When the (100) surface plane of Ba2AgP2O8 (C2/m) (top layer a half-occupied layer of Ag, then O) is calculated with r2SCAN, the moment within spheres of topmost atoms (Ag) is 0.33 μB.
When the (001) surface plane of UAsP (P4/nmm) (top layer a half-occupied layer of As, then U) is calculated with r2SCAN, the moment within spheres of topmost atoms (U) is 2.07 μB.
We ran r2SCAN on the (011) surface plane of Fe3B4 (Immm) (top layer a half-occupied layer of Fe, then B) and found that its moment within spheres of topmost atoms (Fe) is 2.27 μB.
We ran r2SCAN on the (20-1) surface plane of ReMgSr2O6 (C2/m) (top layer a half-occupied layer of Mg, then SrO2) and found that its moment within spheres of topmost atoms (Re) is 0.37 μB.
When the (100) surface of (NH4)2VOF4 (Pna21) (ending in half a plane of H over NH2 (out of NH2V), O, 2 F (out of HF2), H (out of HF2), V (out of NH2V), H, H, half a plane of H and H) is calculated with r2SCAN+U+rVV10, the moment within spheres of topmost atoms (V) is 0.73 μB.
When the (11-1) surface of Na2Mn(SO4)2 (C2/c) (ending in half a plane of O over MnO3) is calculated with r2SCAN+U, the moment within spheres of topmost atoms (Mn) is 4.13 μB.
We ran r2SCAN on the (101) surface plane of Fe4MnSiB2 (I4/mcm) (top layer a half-occupied layer of Si, then Fe) and found that its moment within spheres of topmost atoms (Fe) is 2.71 μB and its moment within spheres of topmost atoms (Mn) is 3.23 μB.
When the (010) surface plane of CrDyB4 (Pbam) (top layer 2 B, then Dy) is calculated with r2SCAN (remark: 4f moments left out), the moment within spheres of topmost atoms (Cr) is 1.41 μB.
We ran r2SCAN on the (001) surface of Ni2Pt (C2/m) (ending in half a plane of Ni over Pt) and found that its moment within spheres of topmost atoms (Ni) is 1.01 μB and its moment within spheres of topmost atoms (Pt) is 0.39 μB.
When the (100) surface plane of PdFeTeO6 (P4_2nm) (top layer O, then 2 O) is calculated with r2SCAN, the moment within spheres of topmost atoms (Pd) is 0.42 μB and the moment within spheres of topmost atoms (Fe) is 3.53 μB.
When the (110) surface plane of SnCu4Mn (F-43m) (top layer a half-occupied layer of Cu, then MnCu2Sn) is calculated with r2SCAN, the moment within spheres of topmost atoms (Mn) is 4.26 μB.
When the (11-20) surface plane of MnNa6Te4 (P6_3mc) (top layer Na (out of NaTe), then Te (out of NaTe) and Na) is calculated with r2SCAN+rVV10, the moment within spheres of topmost atoms (Mn) is 4.36 μB.
When the (010) surface of Tl2Cu(SeO4)2·6H2O (P21/c) (ending in O over H) is calculated with r2SCAN, the moment within spheres of topmost atoms (Cu) is 0.74 μB.
We ran r2SCAN on the (111) surface plane of InSc3 (Pm-3m) (top layer InSc3, then InSc3) and found that its moment within spheres of topmost atoms (Sc) is 0.62 μB.
We ran r2SCAN on the (001) surface of ThCr2Si2-type SrCo2P2 (I4/mmm) (ending in half a plane of Sr over P) and found that its moment within spheres of topmost atoms (Co) is 0.54 μB.
We ran r2SCAN on the (100) surface plane of FeTi5Sb2 (I4/mcm) (top layer Ti, then Sb) and found that its moment within spheres of topmost atoms (Fe) is 1.14 μB.
When the (001) surface plane of FeRbP2O7 (P2_1/c) (top layer a half-occupied layer of O, then a half-occupied layer of O and Rb) is calculated with r2SCAN+U, the moment within spheres of topmost atoms (Fe) is 3.91 μB.
We ran r2SCAN on the (0001) surface plane of low-temperature phase BiMn (P6_3/mmc) (top layer a half-occupied layer of Mn, then Bi) and found that its moment within spheres of topmost atoms (Mn) is 4.34 μB.
When the (112) surface plane of MnMgSe2 (P-4m2) (top layer MnMgSe2, then MnMgSe2) is calculated with r2SCAN+rVV10, the moment within spheres of topmost atoms (Mn) is 4.24 μB.
We ran r2SCAN on the (001) surface plane of Sc5Te2 (Cmcm) (top layer Sc5Te2, then Sc5Te2) and found that its moment within spheres of topmost atoms (Sc) is 0.34 μB.
When the (001) surface plane of gillespite II (FeBaSi4O10) (top layer Ba, then 2 O) is calculated with r2SCAN+U, the moment within spheres of topmost atoms (Fe) is 3.43 μB.
We ran r2SCAN on the (100) surface plane of MnOF2 (P2_1/c) (top layer a half-occupied layer of O, then a half-occupied layer of O and F) and found that its moment within spheres of topmost atoms (O) is 0.53 μB and its moment within spheres of topmost atoms (Mn) is 3.92 μB.
When the (20-1) surface plane of Fe2Y2B2C (C2/m) (top layer B, then Fe) is calculated with r2SCAN, the moment within spheres of topmost atoms (Fe) is 1.44 μB.
We ran r2SCAN on the (110) surface plane of Al8Fe4Hf (I4/mmm) (top layer a half-occupied layer of Fe, then 2 Al) and found that its moment within spheres of topmost atoms (Fe) is 2.69 μB.
We ran r2SCAN on the (10-12) surface plane of Ru2BiO6 (P-31m) (top layer O, then Ru) and found that its moment within spheres of topmost atoms (Ru) is 0.28 μB.
We ran r2SCAN+U on the (110) surface plane of VSiO3 (C2/c) (top layer O, then V) and found that its moment within spheres of topmost atoms (V) is 2.03 μB.
We ran r2SCAN+U on the (100) surface of InMoO4 (P21/c) (ending in O over Mo) and found that its moment within spheres of topmost atoms (Mo) is 0.41 μB.
We ran r2SCAN on the (110) surface of Co2MnGe (Fm-3m) (ending in Co2MnGe over Co2MnGe) and found that its moment within spheres of topmost atoms (Co) is 1.42 μB and its moment within spheres of topmost atoms (Mn) is 3.63 μB.
We ran r2SCAN+rVV10 on the (10-11) surface of Zn2GaCr3Te8 (R-3m) (ending in half a plane of Cr over Zn) and found that its moment within spheres of topmost atoms (Cr) is 3.80 μB.
We ran r2SCAN on the (110) surface plane of Ti3Cu2O8 (C2/m) (top layer O, then O and Cu) and found that its moment within spheres of topmost atoms (Cu) is 0.63 μB.
When the (110) surface plane of Cr2CoSe4 (C2/m) (top layer Se, then Cr) is calculated with r2SCAN, the moment within spheres of topmost atoms (Cr) is 2.83 μB and the moment within spheres of topmost atoms (Co) is 2.27 μB.
We ran r2SCAN on the (20-1) surface of Ni3Cu (C2/m) (ending in half a plane of Cu over Ni) and found that its moment within spheres of topmost atoms (Ni) is 0.86 μB.